Computed values

Within PBEsol, Sn2Ag in Pnnm (remark: without LO-TO splitting) is found to have a maximum zone-center phonon frequency (no LO-TO splitting) of 175 cm-1.

SrLi2Ag2P2 in R-3m was studied in PBEsol (remark: doubtful: the gap is so narrow that the bands may be inverted), where its hole effective mass mh* harmonically averaged over directions equals 0.224 m_e.

MgLa3N in P4/mmm was studied in WC, where its heat of formation equals -0.62 eV per atom.

AlSe in R-3m was studied in vdW-DF2, where its computed Eg (direct) equals 1.420 eV.

Experimentally, SiO2 (P3221) has a bulk modulus of 36 GPa (quartz, 298 K). α-quartz SiO2 in P3_221 was studied in PBEsol, where its bulk modulus B0 equals 30 GPa.

Within PBEsol, NiRu5 in P-6m2 (P = 20 GPa) (remark: without LO-TO splitting) is found to have a maximum zone-center phonon frequency (no LO-TO splitting) of 316 cm-1.

Within r²SCAN, Al2Ag3Cu3 in P-62m is found to have a heat of formation of -0.07 eV per atom.

Within r²SCAN, TaNi in P21/m is found to have a bulk modulus B0 of 224 GPa.

Within PET-OMat-S (machine-learned potential), Sn3GaCo4 in Pmmm is found to have a heat of formation of 0.06 eV per atom.

Within r²SCAN, CaSiAs2 in I-42d is found to have a V/N of 24.2 Å3/atom.

TiTa2Si2C5 in P3m1 ((11-20) biaxial strain, ε∥ = -4.5%, ε⊥ = 0) was studied in PBEsol, where its DOS within ~0.2 eV of EF equals 0.321 states/eV per atom, its strain energy Es equals 81.97 meV/atom and its average in-plane stress (tensile positive) equals -25.77 GPa.

Within MACE-MPA-0 (machine-learned potential), BiCaBaH in P-6m2 is found to have a heat of formation of -0.77 eV per atom.